DFT results

crystal & space group & case & theory & remark & result \\
\hline
indium (In) & R$\bar{3}$m & - & HSE & - & electronic density of states near the Fermi level (within about 0.2 eV) 0.418 states/eV per atom \\
VNi & P2$_1$/m & - & GGA-PBEsol & - & electronic density of states near the Fermi level (within about 0.2 eV) 1.221 states/eV per atom; average band velocity magnitude at E$_F$ 2.493 10⁵ m/s \\
YCo$_2$BSi & I4mm & - & DFT-LDA & - & electronic density of states near the Fermi level (within about 0.2 eV) 0.421 states/eV per atom \\
HfMoSi & P$\bar{6}$2m & cell parameters taken from TaMoSi & BEEF-vdW & - & electronic density of states near the Fermi level (within about 0.2 eV) 0.943 states/eV per atom \\
Ba$_2$YZrO$_6$ & C2/m & ε$_{biax}$ = -1.2% in the (001) plane & GGA-PBEsol & - & electronic density of states near the Fermi level (within about 0.2 eV) 1.037 states/eV per atom; E$_{strain}$ 2.515 meV per atom; avg. in-plane stress (+ = tension) -2.233 GPa \\
Co5As & Cmmm & - & GGA-PBEsol & - & electronic density of states near the Fermi level (within about 0.2 eV) 1.013 states/eV per atom; spin polarisation of the electronic states near the Fermi level -36.88 %; G$_{VRH}$ 91.61 GPa; polycrystalline Young's modulus (Hill) 241.0 GPa; maximum spin magnetic moment on a single atom 1.448 Bohr magnetons; ν (Hill average) 0.316 \\
Zr$_4$PtGe & I422 & - & GGA-PBEsol & - & electronic density of states near the Fermi level (within about 0.2 eV) 1.043 states/eV per atom; G$_{VRH}$ 37.21 GPa; polycrystalline Young's modulus (Hill) 102.3 GPa; C$_{11}$ 191.5 GPa; C$_{12}$ 114.3 GPa; C$_{13}$ 112.6 GPa \\
MgSiSb$_2$ & Cm & - & DFT-LDA & - & electronic density of states near the Fermi level (within about 0.2 eV) 0.110 states/eV per atom \\
ZrMn$_2$ & I4/mmm & cell parameters taken from VMn$_2$ & MS-B86bl & - & electronic density of states near the Fermi level (within about 0.2 eV) 0.839 states/eV per atom; average band velocity magnitude at E$_F$ 3.416 10⁵ m/s \\
Ni$_2$HfGe$_2$ & I4/mmm & - & HSE & - & electronic density of states near the Fermi level (within about 0.2 eV) 0.350 states/eV per atom \\
CaZrSb & P4/nmm & - & r²SCAN & - & electronic density of states near the Fermi level (within about 0.2 eV) 0.306 states/eV per atom; direction-averaged Drude plasma frequency 2.647 eV; ħω_p,ab 3.221 eV; unscreened plasma frequency along c 0.531 eV; (ρλ)_avg over directions 36.42 10⁻¹⁶ Ω m²; in-plane ρλ product 24.61 10⁻¹⁶ Ω m² \\
SrPt$_2$Cu$_3$ & P6/mmm & - & HSE & - & electronic density of states near the Fermi level (within about 0.2 eV) 0.238 states/eV per atom \\
TiZrWN$_3$ & P$\bar{6}$ & cell parameters taken from TiNbWN$_3$ & GGA-PBEsol & - & electronic density of states near the Fermi level (within about 0.2 eV) 0.488 states/eV per atom; direction-averaged Drude plasma frequency 3.540 eV; ħω_p,ab 3.694 eV; unscreened plasma frequency along c 3.209 eV; (ρλ)_avg over directions 13.90 10⁻¹⁶ Ω m²; in-plane ρλ product 13.09 10⁻¹⁶ Ω m² \\
cobalt distannide (CoSn$_2$) & I4/mcm & +1.5% uniaxial deformation along [110] & LDA+SOC & - & electronic density of states near the Fermi level (within about 0.2 eV) 0.511 states/eV per atom \\
ZrPtAg$_2$ & Cmcm & cell parameters taken from ZrPtPd$_2$ & HISS & - & electronic density of states near the Fermi level (within about 0.2 eV) 0.440 states/eV per atom \\
Hf$_3$MoSi$_2$ & Cmmm & - & mBEEF & - & electronic density of states near the Fermi level (within about 0.2 eV) 0.653 states/eV per atom \\
TaRu$_2$In & Fm$\bar{3}$m & - & BEEF-vdW & - & electronic density of states near the Fermi level (within about 0.2 eV) 0.159 states/eV per atom; average band velocity magnitude at E$_F$ 2.625 10⁵ m/s \\
ordered Sn$_{0.5}$Ge$_{2.5}$C & R3m & - & TPSS & - & electronic density of states near the Fermi level (within about 0.2 eV) 0.091 states/eV per atom \\
Ca$_2$PdN$_2$ & I4/mmm & - & r²SCAN & - & electronic density of states near the Fermi level (within about 0.2 eV) 0.876 states/eV per atom; direction-averaged Drude plasma frequency 3.058 eV; ħω_p,ab 2.983 eV; unscreened plasma frequency along c 3.202 eV; (ρλ)_avg over directions 12.83 10⁻¹⁶ Ω m²; in-plane ρλ product 13.33 10⁻¹⁶ Ω m² \\
Nb$_2$Pd & P4/nmm & - & GGA-PBEsol & - & electronic density of states near the Fermi level (within about 0.2 eV) 0.825 states/eV per atom \\
NbMoAs$_2$ & P3m1 & - & DFT-LDA & - & electronic density of states near the Fermi level (within about 0.2 eV) 0.515 states/eV per atom \\
YNi$_2$Zn & R$\bar{3}$m & - & TPSS & - & electronic density of states near the Fermi level (within about 0.2 eV) 0.587 states/eV per atom; average band velocity magnitude at E$_F$ 4.012 10⁵ m/s \\
Ag4SnSb & C2/m & - & r²SCAN & doubtful: the cells may differ in a second way, such as a distortion that only some of them made, so their differences needn't come from the stated change & electronic density of states near the Fermi level (within about 0.2 eV) 0.253 states/eV per atom; direction-averaged Drude plasma frequency 5.524 eV; (ρλ)_avg over directions 16.38 10⁻¹⁶ Ω m² \\
SrCu$_2$Ga$_3$ & P6/mmm & cell parameters taken from SrPd$_2$Ga$_3$ & vdW-DF3-opt1 & - & electronic density of states near the Fermi level (within about 0.2 eV) 0.312 states/eV per atom \\